{"formula": "non-crystalline In–Ga–Zn oxide with [In]:[Ga]:[Zn] = 1:2:1", "case": "O atom (bonded to 3 Ga; 2.74 Å from the defect) at an O vacancy with one H 3.9 Å away (charge -1; as H on metal; the missing O was bonded to 2 Ga and 1 Zn; the metals nearest to the vacant site are Ga at 1.3 Å, Ga at 2.1 Å, In at 2.1 Å, Ga at 3.3 Å and Ga at 3.4 Å)", "xc": "r2SCAN", "remark": "not checked against measurements; a learned potential made the glass; metals trap two of the electrons, and in HSE06 such forms are almost never as stable as charge +1; without the cell's charged background, about 0.2 eV higher per unit of positive charge; with the core hole its sign may differ", "initial-state O 1s binding-energy shift (relative to its element's mean in the defect-free film) [eV]": -0.07, "initial-state O 1s binding-energy shift (relative to the same atom without the defect) [eV]": -0.31}
{"formula": "metathesis reaction HfHI3 + SiH4 → HfH2I2 + SiH3I in the gas phase", "xc": "transition-state theory with Eckart tunneling on r²SCAN-D4//ωB97X-D3(BJ)", "remark": "not checked against measurements", "log10 of the rate constant in cm³ molecule⁻¹ s⁻¹ (100 °C, high-pressure limit)": -26.2, "log10 of the rate constant in cm³ molecule⁻¹ s⁻¹ (200 °C, high-pressure limit)": -23.5, "log10 of the rate constant in cm³ molecule⁻¹ s⁻¹ (300 °C, high-pressure limit)": -21.7, "log10 of the rate constant in cm³ molecule⁻¹ s⁻¹ (400 °C, high-pressure limit)": -20.5}
{"formula": "BP (F-43m) with a substitutional silicon concentration of 1.3×10²¹ cm⁻³ (3.12% of the phosphorus sublattice)", "case": "periodic charge-neutral doping, pristine r2SCAN lattice constants, SOC not included", "xc": "LAK on r²SCAN geometries", "remark": "not checked against measurements", "dopant scattering potential for holes (rms matrix element times cell volume, between states 0.69 Å⁻¹ apart and 0.43 eV from the band edge) [eV Å³]": 63}
{"formula": "monoclinic hafnia", "sg": "P21/c", "case": "Ta_Hf–N_O center, charge +1, spin 1/2, on the O site with 3 Hf at a mean 2.08 Å, about C1 symmetry, nucleus: Ta with 6 O at 1.94 to 2.17 Å and 1 N at 2.02 Å, part of the defect, 2.02 Å from the atom with the most spin", "xc": "PBEsol on HSE06 geometries", "remark": "transition-metal guests' couplings missed their lab check; this charge is never the stable one; the PAW potential made test molecules' isotropic parts too large; the isotropic part lacks core polarization", "isotropic ¹⁸¹Ta hyperfine coupling a [MHz]": -68.3}
{"formula": "silica", "sg": "P41212", "case": "α-cristobalite type, shear plane (010), shear direction [100], other stresses relaxed to zero", "xc": "r2SCAN", "remark": "this method missed its lab check; in r2SCAN an instability sets in before the peak", "ratio of the ideal strength to the shear modulus": 0.610}
{"formula": "[Cr(C6H5O2)(H2O)4]²⁺(aq)", "case": "octahedral, quartet, ligand bound by 1 phenolic O and 1 phenolic OH, protonated at coordinated phenolic O; ligand, in any protonation state: catecholate", "xc": "ωB97M-V/SMD//B3LYP-D4 with no outer waters", "intrinsic atomic orbital charge on Cr [e]": 1.58, "intrinsic atomic orbital charge on the catecholate ligand [e]": -0.38, "mean intrinsic atomic orbital charge per water ligand [e]": 0.20, "intrinsic atomic orbital charge on the most positive H [e]": 0.456, "spin population on Cr": 2.91}
{"formula": "a single Hf adatom on W(110)", "xc": "PBEsol", "remark": "the same calculation in r2SCAN+rVV10 missed its lab check on barriers", "hopping diffusion barrier in the easiest direction [eV]": 0.529}
{"formula": "indium gallium oxide (amorphous, 2 In per 1 Ga)", "case": "O atom (bonded to 3 In and 1 Ga; 3.54 Å from the defect) at an O vacancy (charge +2; the missing O was bonded to 2 In and 2 Ga; nearest metals Ga at 2.3 Å, Ga at 2.3 Å, In at 2.4 Å, In at 2.4 Å and In at 3.6 Å)", "xc": "LAK on r²SCAN geometries", "remark": "such values missed their lab check; a learned potential made the glass", "quadrupole coupling C_Q of ¹⁷O [MHz]": 2.20}
{"formula": "clean (110) surface of AlSb", "case": "reaction Si2H6(g) → SiH3* + SiH3* (dissociative adsorption; SiH3 goes to the Sb atom and SiH3 to the Al atom) at two bonded surface atoms (bare Al and bare Sb), periodic surface cell, 1.61 nm²", "xc": "ωB97M-V//r²SCAN+rVV10", "remark": "r2SCAN+rVV10 missed its lab check on barriers", "activation barrier (from the adsorbed state) [eV]": 1.66, "transition-state energy (relative to the separated reactants) [eV]": 0.90, "reverse barrier [eV]": 1.87, "overall barrier (largest rise from any state to a later one) [eV]": 1.66}
{"formula": "bare Ta(110)", "case": "ordered monolayer of the alcohol C12H26O (R-OH → RO* + ½ H2, R = dodecyl), 4.35 molecules per nm², 1 per cell", "xc": "rev-vdW-DF2", "remark": "this kind of calculation missed its lab check; such changes were mostly too negative", "change in work function on coating [eV]": -2.30}
{"formula": "gaseous GeH3NHN(CH3)2", "xc": "ωB97X-D3(BJ)", "dipole moment [D]": 1.40}
{"formula": "zinc oxide", "case": "point defect C_i, +1 charge state with 1 unpaired e⁻", "xc": "HSE06", "remark": "from a small supercell, whose images affect the defect strongly", "distance from C to O (the nearest O) [Å]": 1.20, "distance from C to Zn (the 2 nearest Zn) [Å]": 2.06}
{"formula": "non-crystalline In–Ga–Zn oxide with [In]:[Ga]:[Zn] = 1:1:2", "case": "O atom (of a hydroxyl; neighbours Zn at 2.08 Å (which has 4 O), Zn at 2.11 Å (4 O), In at 2.13 Å (5 O); H at 0.988 Å; 0.99 Å from the defect) at interstitial H (charge +1; as a hydroxyl; nearest metals Zn at 2.4 Å, Zn at 2.6 Å, Ga at 2.6 Å, In at 2.8 Å and Ga at 2.8 Å), spectral broadening 1 eV, measured ZnO peak used as the energy calibration standard", "xc": "LAK with a full core hole on r²SCAN geometries", "remark": "such values missed their lab check; a learned potential made the glass", "onset of the O K-edge absorption (where the cross-section reaches 0.25 Mb) [eV]": 533.37, "centroid of the O K-edge absorption (over 528 to 548 eV) [eV]": 539.50, "peak energy of the O K-edge absorption (the only peak) [eV]": 539.0}
{"formula": "a Si vacancy near the interface of HfO2/SiO2 on Si0.75Ge0.25(001) strained to Si", "case": "1.6 Å into the Si0.75Ge0.25 from interface 4, the lower (001) face of Si0.75Ge0.25 against SiO2, at a site bonded to 4 Si", "xc": "HSE06", "remark": "one site in one model; the defect moves or rebonds away from this site; this method missed its lab check", "isotropic Si-29 hyperfine coupling of the atom with the most spin (charge state +1) [MHz]": -313.7}
{"formula": "aqueous-phase deprotonation reaction [La(C2H4NO2)(H2O)8]²⁺ → [La(C2H4NO2)(OH)(H2O)7]⁺ + H⁺", "case": "ligand, in any protonation state: glycinate", "xc": "PBE0-D3(BJ)/SMD//B3LYP-D4 with no outer waters and a literature proton hydration energy", "remark": "the same calculation in ωB97M-V/SMD missed its lab check; the method's mean absolute error on like measurements is 4.1 log units", "pKa at 25 °C": 13.3}
{"formula": "baddeleyite (zirconium dioxide)", "case": "Ta_Zr–C_O center, charge 0, spin 1/2, on the O site with 4 Zr at a mean 2.21 Å, about C1 symmetry, nucleus: O with 3 Zr at 2.15 to 2.30 Å and 1 Ta at 2.28 Å, 2.63 Å from the atom with the most spin", "xc": "HSE06", "remark": "this charge is never the stable one", "isotropic ¹⁷O hyperfine coupling a [MHz]": -15.5, "axial ¹⁷O hyperfine coupling b (A∥ = a + 2b) [MHz]": -4.66, "quadrupole coupling eQVzz/h of ¹⁷O [MHz]": -1.61, "field-gradient asymmetry η": 0.39, "net spin on the atom (in its Voronoi cell) [electrons]": 0.030, "net s spin on the atom (in its PAW sphere) [electrons]": 0.002}
{"formula": "silicon", "sg": "Fd-3m", "case": "Be_i at the core of the undissociated screw dislocation, Burgers vector 1/2⟨110⟩, line along ⟨110⟩, core structure: glide set, reconstructed with a double period, one defect per 15.4 Å of line", "xc": "dielectric-dependent r²SCAN hybrid on r²SCAN geometries", "remark": "the same calculation in r2SCAN missed its lab check; the clean core has a lower form, which was corrected for", "binding energy to the dislocation (positive if they attract, Fermi level at mid-gap, charge 0 at the core and +1 in the bulk) [eV]": 1.02}
{"formula": "gas-phase dissociation SbCl2(NEtMe) → SbCl2 + NEtMe", "xc": "PBE0-D3(BJ)//ωB97X-D3(BJ)", "remark": "not checked against measurements", "bond dissociation energy at 0 K [eV]": 2.28}
{"formula": "gallium zinc oxide (amorphous, 2 Ga per 1 Zn)", "case": "O atom (bonded to 3 Ga; 2.67 Å from the defect) at an O vacancy with one H 3.0 Å away (charge -1; as H on metal; the missing O was bonded to 2 Ga and 2 Zn; the metals nearest to the vacant site are Ga at 1.1 Å, Ga at 1.7 Å, Zn at 2.5 Å, Ga at 3.2 Å and Zn at 3.4 Å)", "xc": "LAK on r²SCAN geometries", "remark": "such values missed their lab check; a learned potential made the glass; metals trap two of the electrons; includes a lasting rearrangement of the glass", "quadrupole coupling C_Q of ¹⁷O [MHz]": 5.86}
{"formula": "aqueous conversion of [Te(C4H3O6)(OH)4]⁻ (octahedral, singlet, ligand bound by 2 alcohol O, protonated at carboxyl O) to [TeO(C4H4O6)(OH)3]⁻ (octahedral, singlet, ligand bound by 2 alcohol O, protonated at carboxyl O ×2)", "case": "balanced by liquid water; ligand, in any protonation state: L-tartrate", "xc": "LC-ωPBE-D3(BJ)/SMD//B3LYP-D4 with no outer waters", "remark": "not checked against measurements", "standard Gibbs energy change at 25 °C [kJ/mol]": 7.0}
{"formula": "AlAs", "sg": "F-43m", "case": "in tension along [210], other stresses relaxed", "xc": "HSE06 on r²SCAN geometries", "remark": "on a coarse k-mesh that may miss the band edges", "band gap (at r2SCAN's highest stress) [eV]": 0.14}
{"formula": "InGaZnO4 (amorphous, quench rate = 3 K/ps)", "case": "O atom (neighbours Ga at 1.83 Å (which has 4 O), Zn at 2.11 Å (5 O), In at 2.24 Å (6 O), In at 2.33 Å (6 O)), melt-quench model no. 6, without defects", "xc": "HSE06 ΔSCF on r²SCAN geometries", "remark": "not checked against measurements; a learned potential made the glass", "core-level O 1s binding-energy shift (relative to its element's mean in the defect-free film) [eV]": -0.05}
{"formula": "the reaction MoO2Cl* → MoO2* + Cl* on Si-terminated Mo3Si(110) precovered with 8.9 O per nm²", "case": "1.35 nm² cell", "xc": "harmonic transition-state theory on RPBE//rev-vdW-DF2", "remark": "the surface itself rearranges; the layer rearranges into a higher form than its reference, and a lower one may exist; the layer has a lower arrangement that the search missed", "log10 of the forward rate constant in s⁻¹ (200 °C)": 0.7, "log10 of the forward rate constant in s⁻¹ (300 °C)": 2.7, "log10 of the forward rate constant in s⁻¹ (400 °C)": 4.1}
{"formula": "bixbyite scandia", "case": "point defect Ag_Sc, 8a site, CN = 6 (O), d_avg = 2.12 Å", "xc": "r²SCAN with HSE06 band edges", "highest stable charge [e]": 2, "lowest stable charge [e]": -2}